Computed values

TlInSe2 (space group P2/m) by derived from perturbation theory for the dielectric response (r2SCAN) → average In BEC 4.44 e, largest principal refractive index 3.86